| Crystal | Space group | Method | Result |
|---|---|---|---|
| Sr3Au3Ga8 | C2/m, #12 | r²SCAN | nearest neighbours (Au–Ga) 2.62 Å; nearest neighbours (Ga–Ga) 2.68 Å; nearest neighbours (Sr–Ga) 3.17 Å; nearest neighbours (Sr–Au) 3.28 Å |
| Rb2Ge2S5 | C2/c, #15 | r²SCAN+rVV10 | nearest neighbours (Ge–S) 2.12 Å; nearest neighbours (Rb–S) 3.26 Å |